FePtPdNi (Pmmm, orthorhombic) was studied in GGA-PBEsol, where its DOS within ~0.4 eV of E_F equals 0.950 states/eV per atom, its spin polarization ratio near the Fermi energy equals -49.87 %, its modulus of rigidity (Hill average) equals 95.31 GPa, its VRH Young's modulus equals 250.3 GPa, its largest on-site spin moment equals 3.120 Bohr magnetons and its Voigt-Reuss-Hill Poisson ratio ν_VRH equals 0.313. Within PET-OMat-S (machine-learned potential), Sn4TeS3 (Pm-3m, cubic) is found to have a volume per atom of 27.2 Å3/atom.